With PBE+D3(BJ), we obtain for WV2MoO10 in P-4 a lattice parameter a of 6.588 Å, a c lattice constant of 4.358 Å, a ρ of 4.755 g/cm³, an average nearest-neighbor distance ⟨d_NN⟩ of 1.726 Å and a mean layer spacing of 4.358 Å.
Calculations on Sc₃Ga₂Al₃N₈ in Pm with DFT-LDA (remark: doubtful) yield a hole effective mass m_h* harmonically averaged over directions of 4.260 m_e.
With GGA-PBE, we obtain for Be2SiGeAs4 in I-4 a K_0 of 73 GPa.
Calculations on Ga at the Si position (GaSi) (site 1 of 2) in ordered Ge₀.₅Si₂.₅N₄ in I-4 (1 of 10 replaced) with HSE yield a computed largest energy gap near the Fermi level of 4.390 eV, a computed occupied-unoccupied gap of 0.000 eV, a net magnetic moment of the simulation cell (spin only) of 0.996 μB and a largest local magnetic moment (spin contribution) of 0.086 μB.